compound & space group & measured & method & shear modulus [GPa] & Young's modulus [GPa] \\
\hline
NpCoC & P42/mmc, #131 & - & r2SCAN & 49 & 128 \\
Cu2WO4 & Pbcn, #60 & - & r2SCAN & 35 & 89 \\
tantalum nitride (TaN) & Pm, #6 & TaN (ε, P-62m): Young's modulus = 575.65 GPa (293 K) & r2SCAN & 228 & 559 \\
Sc3RuBr4 & P21/m, #11 & - & r²SCAN+rVV10 & 14 & 34 \\